Task: estimate the r2SCAN+rVV10 result for initially bare bixbyite In2O3(111), after adsorbing 1.7 HCl per nm² (1.78 nm² cell) (remark: from a provisional projection).
Answer: avg. ICOHP (O–In back bonds, intact), before modification, surface O binding 1 added H -4.13 eV and mean ICOHP of the intact O–In back bonds after modification, for surface O bonded to 1 added H -2.56 eV

Q: What does r2SCAN+rVV10 give for initially bare InP(110), after adsorbing 2.0 HBr per nm² (1.47 nm² cell) (remark: from a provisional projection)?
A: The avg. ICOHP (P–In back bonds, intact), before modification, surface P binding 1 added H is -4.80 eV and the mean ICOHP of the intact P–In back bonds after modification, for surface P bonded to 1 added H is -4.36 eV.